the first intermediate in the aqueous oxidation of the Ge-Si bond of Ge(OH)F2-SiH3 (a cluster model of SiGe) by peracetic acid (3 further explicit waters, etchant at 1 mol/L, multistep oxidation; at this point: with the bond broken and nothing in its place) was studied in ωB97M-V/SMD//B3LYP-D4, where its partial charge on the central Ge from IAO population analysis equals 0.93 e and its leaving-silicon IAO charge equals 1.00 e.
the first intermediate in the aqueous oxidation of the Ge-Ge bond of Ge(OH)F2-GeH3 (a cluster model of germanium) by H2O2 (3 further explicit waters, etchant at 1 mol/L, multistep oxidation; at this point: with the bond broken and nothing in its place) was studied in ωB97M-V/SMD//B3LYP-D4, where its partial charge on the central Ge from IAO population analysis equals 0.95 e and its leaving-germanium IAO charge equals 0.83 e.
the intermediate in the aqueous cleavage of the Ge-Si bond of Ge(SiH3)3-SiH3 (a cluster model of SiGe) by F⁻ with NH4⁺ (3 further explicit waters, etchant at 1 mol/L, its parts already together, direct path with no adduct; at this point: with the bond broken and a new group on the center) was studied in ωB97M-V/SMD//B3LYP-D4, where its partial charge on the central Ge from IAO population analysis equals 0.31 e and its leaving-silicon IAO charge equals -0.26 e.
Within ωB97M-V/SMD//B3LYP-D4, the second intermediate in the aqueous cleavage of the Ge-Si bond of Ge(SiH3)(OH)2-SiH3 (a cluster model of SiGe) by HF (6 further explicit waters, etchant at 1 mol/L, associative path; at this point: with the bond broken and a new group on the center) is found to have a partial charge on the central Ge from IAO population analysis of 1.35 e, a leaving-silicon IAO charge of -0.25 e and a Wiberg bond order (WBO) of the new germanium–fluorine bond of 0.60.